First-principles data

We ran HSE06 on Ga on Si's site next to interstitial H in diamond cubic Si (Fd-3m) (in its lowest form at each charge) and found that its change in defect formation energy at -1.5% volumetric strain under hydrostatic deformation, charge state 0 is 107 meV, its change in defect formation energy at +1.5% volumetric strain under hydrostatic deformation, charge state 0 is -108 meV, its formation energy shift for q = 0 under -2% in-plane biaxial strain on (001), energetically preferred orientation is 154 meV, its formation energy shift for q = 0 under +2% in-plane biaxial strain on (001), energetically preferred orientation is -197 meV, its strain-induced shift in formation energy for the lowest-energy defect orientation, uniaxial stress along [110], -1% strain, q = 0 is 32 meV and its strain-induced shift in formation energy for the lowest-energy defect orientation, uniaxial stress along [110], +1% strain, q = 0 is -59 meV.
We ran HSE06 on the W(In) defect in IGZO (InGaZnO4) (P2/m, monoclinic) (no cation disorder, lowest-energy defect geometry at each charge) (remark: the supercell may bias an open shell's anisotropy; not checked against measurements) and found that its variation in defect formation energy with Fermi level at the top of the valence band, charge state +2, isotropic volume change of -1.5% is 48 meV, its variation in defect formation energy with Fermi level at the top of the valence band, charge state +2, isotropic volume change of +1.5% is -52 meV, its change in defect formation energy at -2% biaxial strain in the (001) plane for charge state +2, with the Fermi level at the VBM is -381 meV, its change in defect formation energy at +2% biaxial strain in the (001) plane for charge state +2, with the Fermi level at the VBM is 405 meV, its formation energy relative to the unstrained crystal at -1% strain under [100] uniaxial stress, charge +2, Fermi energy at the valence band edge is -42 meV and its formation energy relative to the unstrained crystal at +1% strain under [100] uniaxial stress, charge +2, Fermi energy at the valence band edge is 43 meV.